Computed values

4H-SiC, Sc_Si–Si_C center, 4H polytype, charge +1, on the Si site with 4 C at 1.88 to 1.89 Å and the C site with 4 Si at 1.88 to 1.90 Å, atom: Sc with 3 C at 2.13 to 2.17 Å and 1 Si at 2.58 Å, part of the defect by r²SCAN ΔSCF (remark: such values missed their lab check, which had only other elements) => core-level Sc 2p binding-energy shift (relative to Sc on Si's site at charge -1) 1.58 eV, initial-state part of the Sc 2p shift (relative to Sc on Si's site at charge -1) 1.81 eV, final-state (screening) part of the Sc 2p shift (relative to Sc on Si's site at charge -1) -0.23 eV
wurtzite AlN [P63mc], Sc on Al's site next to interstitial N, charge -3, atom: Sc with 5 N at 2.10 to 2.14 Å, part of the defect by PBEsol ΔSCF on r²SCAN geometries (remark: such values missed their lab check, which had only other elements) => core-level Sc 2p binding-energy shift (relative to Sc on Al's site at charge 0) -2.27 eV